First-principles data

Formula & Space group & Case & Theory & Remark & Result \\
\hline
4H-CSi & P6$_{3}$mc, #186 & P-for-C substitution complexed with the C vacancy, 4H polytype, charge 0, spin 1/2, on the hexagonal site of C and the quasi-cubic site of C, about Cs symmetry, nucleus: P with 4 Si at 2.14 to 2.26 Å, part of the defect, 3.4 Å from the atom with the most spin & DD-PBE0 on HSE06 geometries & this charge is never the stable one & net spin on the atom (in its Voronoi cell) 0.007 electrons \\
am-InGaZnO$_{4}$ & - & O atom (neighbours Ga at 1.97 Å (which has 4 O), Ga at 1.99 Å (4 O), Ga at 2.02 Å (4 O), Zn at 2.20 Å (5 O); 2.43 Å from the defect) at an O vacancy (charge +2; the missing O was bonded to 1 Ga and 2 Zn; nearest metals Zn at 1.9 Å, Ga at 2.1 Å, Zn at 2.6 Å, Zn at 2.8 Å and Zn at 3.3 Å) & r²SCAN ΔSCF & not checked against measurements; a learned potential made the glass; without the cell's charged background, about 0.2 eV higher per unit of positive charge & core-level O 1s binding-energy shift (relative to its element's mean in the defect-free film) 0.87 eV \\
R-stacked MoSe$_{2}$(top)/WSe$_{2}$(bottom) bilayer in the AbA BcB registry & - & bottom-up stacking notation, uppercase anions, strained into a commensurate 1×1 cell & LDA & not checked against measurements & theoretical band gap 1.20 eV \\
amorphous ternary oxide containing indium and gallium in a mole ratio of 1 to 2 & - & O atom (bonded to 1 In and 2 Ga at 1.84 to 2.04 Å), undefected host, quenched structure no. 1 & HSE06 on r²SCAN geometries & such values missed their lab check; a learned potential made the glass & quadrupole coupling C_Q of ¹⁷O 4.87 MHz \\
SiOₓ (amorphous, x = 1.5, cell formula Si$_{44}$O$_{66}$) & - & reaction Si-Si + NH3 → Si-NH2 + H-Si of one molecule with one Si-Si bond, at one 2.42 Å bond selected for low transition-state energy, attacked Si coordinated by 2 O and 2 Si, leaving Si by 2 O and 2 Si, its other bonds at 101°, 105° and 125° to the breaking bond & r²SCAN+rVV10 & this method missed its lab check on reaction energies; the glass is a bond-switching model & free energy of reaction (each gas at 1 bar, 25 °C) 0.14 eV; free energy of reaction (each gas at 1 bar, 400 °C) 0.78 eV; free energy of reaction (each gas at 1 bar, 900 °C) 1.57 eV \\
amorphous ternary oxide containing indium and gallium in a mole ratio of 3 to 1 & - & O atom (neighbours Ga at 1.82 Å (which has 5 O), In at 2.06 Å (7 O), In at 2.10 Å (6 O)), sample 2, generated by quenching, no defect introduced, smeared by 1 eV, energy axis anchored to the peak position measured for ZnO & r²SCAN with half a core hole & not checked against measurements; a learned potential made the glass & peak cross-section of the O K-edge absorption (1st of 3 peaks) 0.73 Mb; peak cross-section of the O K-edge absorption (2nd of 3 peaks) 0.81 Mb; peak cross-section of the O K-edge absorption (3rd of 3 peaks) 0.95 Mb \\
amorphous Al$_{2}$O$_{3}$ surface with an OH density of 7.2 nm⁻² & - & MoCl5 adsorbed on a full inhibitor layer of (dimethylamino)trimethylsilane (bound by SiMe3(NMe2) + H* → SiC3H9* + C2H7N; 2.7 per nm²), less one molecule per cell,, A = 1.11 nm² per cell & optB88-vdW//r²SCAN+rVV10 & not checked against measurements; one patch of a glass that a learned potential made; the slab has a lower form & molecular adsorption energy (negative if bound) -1.56 eV \\
Ru(EtCp)2 adsorbed on chlorinated monoclinic HfO2(-111), with 2.3 terminal Cl and 6.9 bridging Cl per nm² & - & 0.76 intact molecules per nm² & ωB97M-V//r²SCAN+rVV10 & not checked against measurements & adsorption energy (negative if bound) -0.80 eV \\